Computed values

MS2 gives Cd2OTe [P3m1] (at 1 GPa) a density of states within about 0.2 eV of the Fermi energy of 0.245 states/eV per atom.